Computed values

crystal & symmetry & method & remark & highest zone-center phonon frequency [cm⁻¹] \\
\hline
Co$_2$Al$_3$ & No. 139 & r2SCAN meta-GGA & without LO-TO splitting & 424 \\
CoPd2Ni5 & Immm & EAM (force field) & without LO-TO splitting & 301 \\
CoNi2Zn & R-3m & r2SCAN meta-GGA & doubtful; without LO-TO splitting & 283 \\
LaIrIn$_4$ & No. 51 & PET-OMAD-S (machine-learned potential) & without LO-TO splitting & 226 \\
Hg$_2$Zn$_3$S$_4$Se & No. 8 & Stillinger-Weber (force field) & without LO-TO splitting & 444 \\
LaScPt$_2$Zn & No. 119 & PET-OMAD-S (machine-learned potential) & without LO-TO splitting & 235 \\
MgTiAuAg & No. 216 & EAM (force field) & without LO-TO splitting & 287 \\
Sc$_2$SiS & No. 166 & PET-OMat-S (machine-learned potential) & without LO-TO splitting & 364 \\